When Pt14PTe13 [No. 146] is calculated with DFT (r2SCAN), the calculated band gap is 0.0 eV.